Calculated properties

Q: What does HSE06 hybrid DFT give for SrCaAg2 (P4/mmm)?
A: The D(E) averaged from about 0.2 eV below to about 0.2 eV above E_F is 0.685 states/eV per atom.

Q: What does DFT-LDA give for monoclinic W2V2CN3 (Pm, no. 6)?
A: The D(E) averaged from about 0.2 eV below to about 0.2 eV above E_F is 0.444 states/eV per atom.

Q: What does r²SCAN+SOC give for ZrTi2CuN (P4/mmm)?
A: The D(E) averaged from about 0.2 eV below to about 0.2 eV above E_F is 0.713 states/eV per atom.

Q: What does MS1 give for monoclinic GeCdSn2SbAs3 (Cm, no. 8)?
A: The D(E) averaged from about 0.2 eV below to about 0.2 eV above E_F is 0.223 states/eV per atom.

Q: What does HSE12s give for trigonal Hf2ZrCN2 (P3m1, no. 156) ([11-20] axis strained uniaxially by +1.5%)?
A: The D(E) averaged from about 0.2 eV below to about 0.2 eV above E_F is 0.226 states/eV per atom, the strain energy per atom is 3.935 meV per atom and the uniaxial stress (tension positive) is 6.626 GPa.

Task: estimate the r²SCAN+D3(BJ)+SOC result for rhombohedral ZrNb2C2 (R-3m, no. 166) (at the lattice parameters of TaNb2C2).
Answer: D(E) averaged from about 0.2 eV below to about 0.2 eV above E_F 0.238 states/eV per atom

Task: estimate the DFT (PBEsol) result for Nd3SnN (Pm-3m).
Answer: D(E) averaged from about 0.2 eV below to about 0.2 eV above E_F 5.254 states/eV per atom, spin polarization around the Fermi energy 97.49 % and largest local magnetic moment (spin contribution) 3.156 μ_B

Task: estimate the HISS+SOC result for orthorhombic La2Zn2Sn (Immm, no. 71).
Answer: D(E) averaged from about 0.2 eV below to about 0.2 eV above E_F 0.708 states/eV per atom

Q: What does TASK give for hexagonal ordered Si0.5Ge0.5 (P63/mmc, no. 194)?
A: The D(E) averaged from about 0.2 eV below to about 0.2 eV above E_F is 0.312 states/eV per atom and the Fermi velocity averaged over the Fermi surface is 12.11 10⁵ m/s.

Task: estimate the WC result for beta-MoB2 (R-3m, no. 166) (external pressure of 10 GPa).
Answer: D(E) averaged from about 0.2 eV below to about 0.2 eV above E_F 0.304 states/eV per atom

Task: estimate the SG4 result for orthorhombic La3SnN (Imm2, no. 44).
Answer: D(E) averaged from about 0.2 eV below to about 0.2 eV above E_F 0.679 states/eV per atom

Task: estimate the HSEsol result for NbTaSi2C4 (P3m1).
Answer: D(E) averaged from about 0.2 eV below to about 0.2 eV above E_F 0.269 states/eV per atom

Task: estimate the r2SCAN meta-GGA result for cubic HfWGa4 (F-43m, no. 216).
Answer: D(E) averaged from about 0.2 eV below to about 0.2 eV above E_F 0.637 states/eV per atom

Task: estimate the AM05 result for V3Fe (Pm-3n) (-1.5% biaxial strain in the (001) plane).
Answer: D(E) averaged from about 0.2 eV below to about 0.2 eV above E_F 0.785 states/eV per atom, strain energy per atom 8.987 meV per atom and ⟨σ_∥⟩ (tension positive) -7.953 GPa

Q: What does PBEsol+SOC give for cubic VPdSb (F-43m, no. 216) (external pressure of 2.5 GPa)?
A: The D(E) averaged from about 0.2 eV below to about 0.2 eV above E_F is 1.207 states/eV per atom, the largest local magnetic moment (spin contribution) is 1.910 μ_B and the largest single-atom μ_orb (magnitude) is 0.022 μ_B.

Task: estimate the DFT-LDA result for tetragonal Ti2Ir (I4/mcm, no. 140) (at the lattice parameters of Zr2Ir).
Answer: D(E) averaged from about 0.2 eV below to about 0.2 eV above E_F 1.357 states/eV per atom

Q: What does SG4 give for tetragonal Sc2GeSi2 (P4/mbm, no. 127) (remark: doubtful)?
A: The D(E) averaged from about 0.2 eV below to about 0.2 eV above E_F is 0.423 states/eV per atom.

Task: estimate the r²SCAN+SOC result for cubic TiIr4Pt (F-43m, no. 216).
Answer: D(E) averaged from about 0.2 eV below to about 0.2 eV above E_F 1.211 states/eV per atom

Task: estimate the LDA (VWN) result for cubic CaPbScIn (F-43m, no. 216).
Answer: D(E) averaged from about 0.2 eV below to about 0.2 eV above E_F 0.792 states/eV per atom and Fermi velocity averaged over the Fermi surface 4.815 10⁵ m/s

Task: estimate the DFT-LDA result for Pt4Sb (I4/m).
Answer: D(E) averaged from about 0.2 eV below to about 0.2 eV above E_F 0.910 states/eV per atom

Task: estimate the MS2 result for NbO (Pm-3m) (-0.5% uniaxial strain along [111]).
Answer: D(E) averaged from about 0.2 eV below to about 0.2 eV above E_F 0.355 states/eV per atom, strain energy per atom 0.348 meV per atom and uniaxial stress (tension positive) -1.527 GPa

Task: estimate the AM05 result for orthorhombic Fe2Pd4CuPt (Cmmm, no. 65).
Answer: D(E) averaged from about 0.2 eV below to about 0.2 eV above E_F 0.712 states/eV per atom, spin polarization around the Fermi energy -39.67 % and largest local magnetic moment (spin contribution) 3.207 μ_B

Q: What does HSE06 hybrid DFT give for orthorhombic MoRu3 (Pmmn, no. 59)?
A: The D(E) averaged from about 0.2 eV below to about 0.2 eV above E_F is 0.751 states/eV per atom.

Task: estimate the SCAN result for TaNb2C (P63/mmc).
Answer: D(E) averaged from about 0.2 eV below to about 0.2 eV above E_F 0.933 states/eV per atom

Q: What does OFR2 give for tetragonal MgZr2Sn (P4/mmm, no. 123)?
A: The D(E) averaged from about 0.2 eV below to about 0.2 eV above E_F is 0.776 states/eV per atom and the Fermi velocity averaged over the Fermi surface is 4.168 10⁵ m/s.

Task: estimate the DFT-LDA result for trigonal Hf2SSe2Te (P3m1, no. 156).
Answer: D(E) averaged from about 0.2 eV below to about 0.2 eV above E_F 0.203 states/eV per atom

Task: estimate the HSE06 hybrid DFT result for orthorhombic RuPdZnGa (Pmmm, no. 47).
Answer: D(E) averaged from about 0.2 eV below to about 0.2 eV above E_F 0.238 states/eV per atom and Fermi velocity averaged over the Fermi surface 7.661 10⁵ m/s

Task: estimate the HSE06 hybrid DFT result for tetragonal ScMo2Si2 (P4/mbm, no. 127).
Answer: D(E) averaged from about 0.2 eV below to about 0.2 eV above E_F 0.525 states/eV per atom

Task: estimate the DFT (PBEsol) result for CrB4 (Immm) (-0.8% biaxial strain in the (001) plane).
Answer: D(E) averaged from about 0.2 eV below to about 0.2 eV above E_F 0.091 states/eV per atom, strain energy per atom 1.976 meV per atom and ⟨σ_∥⟩ (tension positive) -5.625 GPa

Q: What does TPSS give for rhombohedral MgLaAg2 (R-3m, no. 166)?
A: The D(E) averaged from about 0.2 eV below to about 0.2 eV above E_F is 0.805 states/eV per atom and the Fermi velocity averaged over the Fermi surface is 4.403 10⁵ m/s.

Q: What does r²SCAN+rVV10 give for HfZr2Se3Te3 (P3m1) (at 3 GPa)?
A: The D(E) averaged from about 0.2 eV below to about 0.2 eV above E_F is 0.210 states/eV per atom.

Q: What does r²SCAN+rVV10 give for tetragonal MoNb6Pd (I4/mmm, no. 139)?
A: The D(E) averaged from about 0.2 eV below to about 0.2 eV above E_F is 0.726 states/eV per atom.